Calculated properties

## ZrTi2O6 [Cm]
r²SCAN results
ΔE$_f$: -3.42 eV/atom

## Mg$_2$Ga$_2$Te$_2$S$_3$ [P$\bar{3}$m1, no. 164]
r2SCAN+rVV10 results
ΔE$_f$: -1.03 eV/atom

## ordered Ba$_{0.25}$Sr$_{0.75}$O [Cmmm, no. 65]
r²SCAN results
ΔE$_f$: -2.90 eV/atom

## La2MgMoO6 [P-1]
r2SCAN+U results
ΔE$_f$: -3.18 eV/atom

## Gd$_4$Zr$_3$O$_{12}$ [P1, no. 1]
r²SCAN results
ΔE$_f$: -3.76 eV/atom

## double perovskite Ba$_2$LuIrO$_6$
r²SCAN results
ΔE$_f$: -2.63 eV/atom

## BaCa6O(AsO4)4 [R-3m]
r²SCAN results
ΔE$_f$: -2.56 eV/atom

## Zr6CN2 [P-31m]
r²SCAN results
ΔE$_f$: -1.13 eV/atom

## LaAgMo2O8 [I-4]
r²SCAN results
ΔE$_f$: -2.35 eV/atom

## PtGeS [Pca2$_1$, no. 29]
r²SCAN results
ΔE$_f$: -0.68 eV/atom

## KNaS2O7 [P-1]
r²SCAN results
ΔE$_f$: -1.78 eV/atom

## La$_2$NiPdO$_6$ [P2$_1$/c, no. 14]
r2SCAN+U results
ΔE$_f$: -2.43 eV/atom